First-principles data

PBEsol run on YIn2GaN4 (space group Pm) (remark: doubtful) finished: mean electronic relative permittivity = 7.597, long-wavelength refractive index (mean over directions) = 2.756
rMS-RPBEl run on Au2 Ba1 Ga2 Sn4 Sr1 (space group Amm2) (remark: doubtful) finished: density of states within about 0.2 eV of the Fermi level = 0.361 states/eV per atom
PBEsol run on Co1 Cu2 Ir1 Ni4 (space group I4/mmm) finished: volume = 11.1 Å³ per atom
PBEsol run on Cs5H3F2 (space group C2/m) finished: bulk modulus = 15 GPa